DFT results

Formula; Symmetry; Case; lab value; Theory; Remark; Workfunction [eV]
PuSb; Fm-3m; (001) surface, 6.2 Å film; -; PBEsol+SOC; -; 4.40
orthorhombic VNi3; Pmmn; (100) surface plane, 4.0 Å thick film; -; DFT (PBEsol); -; 5.14
tetragonal CdAs2; P41212; (100) surface plane, 8.4 Å thick film; -; DFT (PBEsol); -; 4.46
Zr2Ge; -; (101) film, film thickness ~10 Å; -; rMGGAC; -; 3.29
ThCr2Si2-type RbCo2Se2; I4/mmm; (100) surface plane, 7.6 Å thick film; -; r2SCAN+rVV10; -; 3.79
Y3Au2Ge4; C2/m; (010) surface, 6.6 Å film; -; r2SCAN meta-GGA; -; 4.02
monoclinic PtPd8As2; C2/m; (110) surface plane, 7.7 Å thick film; -; DFT-LDA; -; 4.86
tetragonal AlB2N2P; I-4m2; (100) surface plane, 4.5 Å thick film; -; r2SCAN meta-GGA; -; 4.88
monoclinic Hf3VS4Se4; Pm; sheet, layer count 2; -; r2SCAN+D3(BJ); -; 5.99
tetragonal LaPdMnGe2; I-4m2; (100) surface plane, 6.4 Å thick film; -; HISS; -; 3.88
ZrSeTe; -; substitutional I impurity at the Se site (I_Se) in a sheet, 1 of 12 replaced; -; DFT (PBEsol); doubtful: the k-points may have missed a band edge, or a crossing of bands; 4.71
Ni4Al; -; (001) film, ≈7 Å thick, Al → Mo substitution at the outermost Al sites; -; HSE06 hybrid DFT; -; 4.65
tetragonal TaIr2Ga; I4/mmm; (100) surface plane, 4.0 Å thick film; -; DFT-LDA; -; 5.13
HfZr2C3; -; (10-10) film, film thickness ~11 Å, {211}-oriented with respect to the parent cubic axes, Si in place of the outermost C; -; DFT (PBEsol); -; 4.15
hexagonal Fe; P6/mmm; (11-20) surface plane, 5.7 Å thick film; Fe (Im-3m): work function 4.62 eV; MGGAC; doubtful; 5.15
MgAgCu2; I-4m2; (100) surface, 5.8 Å film; -; DFT-LDA; doubtful; 4.46
Y5RuCu4; -; (110) film, about 7 Å thick, with Au for the outermost Cu; -; optPBE-vdW; -; 3.71
Ti2NbGe2; P4/mbm; (100) surface, 6.8 Å film; -; HSEsol; -; 4.12
CoPt; -; (10-10) film, ≈9 Å thick, Pt → Ni substitution at the outermost Pt sites; -; r2SCAN meta-GGA; -; 5.00
orthorhombic CaMg5Cu2; Immm; (010) surface plane, 8.2 Å thick film; -; HSEsol; -; 3.33
orthorhombic Ti5WGe2Si2; Cmmm; (100) surface plane, 5.3 Å thick film; -; HSE06 hybrid DFT; -; 3.89
La3Bi2Se; -; (10-10) film, about 12 Å thick (on the ordered crystal's own axes); -; optPBE-vdW; -; 3.49
monoclinic V2Sn3Se10; C2/m; sheet, layer count 2; -; rVV10; -; 5.70
Y3Ge2; P4/mbm; (100) surface, 3.8 Å film; -; HSE06 hybrid DFT; -; 3.13